DFT results

LAK on r2SCAN geometries run on low-density non-crystalline InGaZnO4 (mass density 5.53 g/cm³), O atom (bonded to 3 In; to 3 In and 1 Zn without the defect; 2.61 Å from the defect) at an O vacancy (charge +2; the missing O was bonded to 2 In and 1 Ga; nearest metals In at 2.5 Å, Ga at 3.0 Å, In at 3.0 Å, Zn at 3.1 Å and In at 3.3 Å) (remark: such values missed their lab check; a learned potential made the glass) finished: NQCC C_Q for ¹⁷O = 6.06 MHz